Simulation summary

We ran vdW-DF3-opt1 on a neutral Ni vacancy defect (Va_Ni) (site 2 of 3) in VNi7 (P-6m2, hexagonal) (24-atom supercell) and found that its density of states within about 0.4 eV of the Fermi level is 1.524 states/eV per atom.